DFT results

HSE06+D3 gives GeCl3F3Si in #12 (remark: doubtful) a hole mass (harmonic mean over directions) of 2.167 m_e.

r2SCAN+rVV10 gives SnGeO3 in #14 a hole mass (harmonic mean over directions) of 1.281 m_e.

DFT-r2SCAN predicts that TcMnF6 in #225 (ferromagnetic) (remark: doubtful) has a hole mass (harmonic mean over directions) of 1.222 m_e.

HSE03 gives C10H8I2N2Pt in #15 (under 4 GPa) (remark: doubtful) a hole mass (harmonic mean over directions) of 1.946 m_e.